DFT results

According to HSE06, a V_O–N complex near the Al2O3/Al0.25Ga0.75N(0001) interface (1.1 Å into amorphous Al2O3 from interface 2 (N face, (000-1), of Al0.25Ga0.75N)) (remark: one site in one model; shallow levels aren't counted) has an energetically favoured charge state with EF at the top of the Al0.25Ga0.75N valence band of 1 e and a stable charge state for the Fermi level at the Al0.25Ga0.75N conduction band minimum of -1 e.
According to r2SCAN, an In atom (neighbours O at 2.11, 2.12, 2.13, 2.17 and 2.23 Å; nearest metal In at 3.15 Å; 3.25 Å from the defect) at interstitial H (charge +1; as a hydroxyl; nearest metals Zn at 2.3 Å, Zn at 2.4 Å, In at 2.7 Å, Zn at 2.9 Å and Zn at 3.2 Å) in amorphous In-Zn oxide (In:Zn = 1:3) (remark: such values missed their lab check, which had only other elements; a learned potential made the glass; includes a lasting rearrangement of the glass) has a ¹¹⁵In nuclear quadrupole coupling constant (C_Q) of 202 MHz and a quadrupole asymmetry parameter η of 0.42.
According to HSE06 on r²SCAN geometries, a Zn atom (bonded to 4 O at 1.95 to 2.05 Å) in amorphous mixed oxide of indium, gallium and zinc in the atomic proportions 1:1:2 (defect-free quenched configuration #8) (remark: such values missed their lab check; a learned potential made the glass) has a ⁶⁷Zn C_Q of -21.2 MHz.
At the r²SCAN+rVV10 level, WCl5 on anatase TiO2(101) with a fluorinated surface of 5.2 terminal F and 5.2 bridging F per nm² (molecularly adsorbed at 0.86 per nm²) (remark: the gap nearly closes, so it's sensitive to the cell and method) shows a Q_Bader(adsorbate), net of 0.52 e, an adsorption-induced vacuum level shift of -0.97 eV and an adsorbate magnetic moment, Hirshfeld spin analysis, magnitude of 0.37 Bohr magnetons.